compound; system; functional; remark; width of a shear domain wall (Frenkel-Kontorova model) [nm]
two α-In2Se3-type In2S3 layers, the upper one fourfold side up and the lower one fourfold side down, sliding from AbBcA BaCcB to AbBcA CbAaC stacking; at -2% biaxial strain, sites lettered from the bottom, anions in capitals; optB86b-vdW; "the same calculation in r2SCAN+rVV10 missed its lab check; a layer's own planes slip at some shifts, so it may keep its form only by symmetry"; 3.46
MoSSe homobilayer with atomic sequence Se-Mo-S-S-Mo-Se from the bottom, on the sliding pathway from AbA BcB to AbA CaC; under a vertical pressure of 8 GPa, sites lettered from the bottom, anions in capitals; optB86b-vdW; "the same calculation in r2SCAN+rVV10 missed its lab check; sensitive to the choice of valence shells"; 1.98
parallel bilayer MoSi2N4, AbBcBbA BcCaCcB → AbBcBbA CaAbAaC sliding; at +2% biaxial strain, sites lettered from the bottom, anions in capitals; r²SCAN+rVV10; this method missed its lab check; 6.67